DFT results

Compound & Space group & Case & Functional & Result \\
\hline
KBiTeO6 & P312, #149 & - & HSE06 & computed least direct gap 3.18 eV; computed band gap with spin-orbit coupling 3.10 eV; computed least direct gap with spin-orbit coupling 3.20 eV \\
K3Nb8O21 & P63/mcm & - & r2SCAN & interband ε2 (3 eV) 0.00; interband ε2 (5 eV) 7.5 \\
LaAuGe2 & Cmcm, #63 & - & r2SCAN & states at the Fermi level per eV per atom of its element (La 5d) 0.41; states at the Fermi level per eV per atom of its element (La 4f) 0.085; states at the Fermi level per eV per atom of its element (Au 5d) 0.082; states at the Fermi level per eV per atom of its element (Ge 4s) 0.047; states at the Fermi level per eV per atom of its element (Ge 4p) 0.22 \\
TlReO2F4 & P-421m, #113 & - & r2SCAN+rVV10 shifted to the HSE06 gap & onset of direct absorption at 1 per μm 3.92 eV; computed onset above band gap 0.11 eV; onset of direct absorption at 10 per μm 4.92 eV; direct absorption at 589 nm 0.00 per μm; efficiency of an ideal solar cell 0.5 μm thick by direct absorption 0.1 % \\
Li2TlAlTe4 & I-4, #82 & - & r2SCAN+rVV10 & electron mass (in the ab plane) 0.49 m_e; electron mass (along c) 0.50 m_e \\
Ti2PdC & P63/mmc, #194 & - & r2SCAN & shear modulus 62.1 GPa; Young's modulus 167 GPa; Poisson ratio 0.35; density 6.80 g/cm³; hydrostatic bulk modulus 182 GPa; universal anisotropy index 0.78 \\
Ta8Tc & I4/mmm, #139 & - & r2SCAN & absorption of a small sphere in water (400 to 700 nm) 13 μm²/μm³; absorption of a small sphere in water (700 to 1350 nm) 6.1 μm²/μm³ \\
KTa(PO4)2 & P-3, #147 & - & r2SCAN & field gradient Vzz (K) 2.40 ×10²¹ V/m²; field gradient's asymmetry (K) 0.00; quadrupole coupling size (K) 3.50 MHz; highest NQR line (K) 1.75 MHz; field gradient Vzz (Ta) -1.71 ×10²¹ V/m²; field gradient's asymmetry (Ta) 0.00 \\
C26H18N6O12 & P-1, #2 & - & r2SCAN+rVV10 & mean Bader charge (C) 0.26 e; mean Bader charge (H) 0.19 e; mean Bader charge (O) -0.74 e; mean Bader charge (N) -0.21 e \\
CaIn2F8 & C2/m & - & r2SCAN & mean Bader basin volume (Ca) 11.7 Å³; mean Bader basin volume (In) 11.8 Å³; mean Bader basin volume (F) 15.1 Å³ \\
Rh3Ir2Pt & P4/mmm & 193Ir Mössbauer spectrum & r2SCAN & isomer shift against Ir metal (Ir) 0.52 mm/s \\
CaBeCl4 & I41/amd, #141 & - & r2SCAN + spin-orbit coupling & valence spin splitting 0.00 meV; valence spin splitting coefficient α 0.00 eV Å; conduction spin splitting 0.00 meV; conduction spin splitting coefficient α 0.00 eV Å \\
Ti5SnSi2 & I4/mcm, #140 & - & r2SCAN & mean Bader basin volume (Ti) 12.4 Å³; mean Bader basin volume (Sn) 28.8 Å³; mean Bader basin volume (Si) 21.1 Å³ \\
TlCdAsTe3 & P21/m & - & r2SCAN+rVV10 & formation energy -0.24 eV/atom \\
Fe6Ge2B & P-62m, #189 & - & r2SCAN & net magnetic moment 1.52 μB/atom \\
Na2LaIrO6 & P21/c, #14 & - & HSE06 & sizes of the largest moments within atomic spheres (Ir) 0.82 μB; sizes of the largest moments within atomic spheres (O) 0.20 μB \\
Ba3IrPt & R-3m & - & r2SCAN+rVV10 & mean Bader charge (Ba) 0.88 e; mean Bader charge (Ir) -0.93 e; mean Bader charge (Pt) -1.70 e \\
MnGa2Se4 & I-42m, #121 & - & r2SCAN & field gradient Vzz (Mn) -2.00 ×10²¹ V/m²; field gradient's asymmetry (Mn) 0.00; quadrupole coupling size (Mn) 15.9 MHz; highest NQR line (Mn) 4.78 MHz; field gradient Vzz (Ga) 0.25 ×10²¹ V/m²; field gradient's asymmetry (Ga) 0.00 \\
Ir3Ga & I4/mmm & - & r2SCAN & states at the Fermi level 0.45 per eV per atom \\
U2Ir2In & P4/mbm, #127 & - & r2SCAN & elastic constant (C11) 180 GPa; elastic constant (C12) 121 GPa; elastic constant (C13) 109 GPa; elastic constant (C33) 185 GPa; elastic constant (C44) 47.8 GPa; elastic constant (C66) 51.7 GPa \\
NaCrSe2 & R-3m & - & r2SCAN shifted to the HSE06 gap & refractive index at 589 nm (across c) 3.76; refractive index at 589 nm (along c) 3.10 \\
Ba3LaZn4 & P4/mmm, #123 & - & r2SCAN & resistivity times mean free path along worst axis 35.6 ×10⁻¹⁶ Ω m²; spin polarisation of current -8 % \\
Co5Ga & C2/m & - & r2SCAN & shear modulus 76.6 GPa; Young's modulus 202 GPa; Poisson ratio 0.32; density 8.93 g/cm³; hydrostatic bulk modulus 189 GPa; universal anisotropy index 3.3 \\
TlTiVO6 & P42nm, #102 & - & r2SCAN & electrons per atom (filled shells, Tl 6s) 0.7; band centre from the valence band top (filled shells, Tl 6s) -6.15 eV; electrons per atom (filled shells, Tl 6p) 0.6; band centre from the valence band top (filled shells, Tl 6p) -3.97 eV; electrons per atom (filled shells, Ti 3d) 1.9; band centre from the valence band top (filled shells, Ti 3d) -3.69 eV \\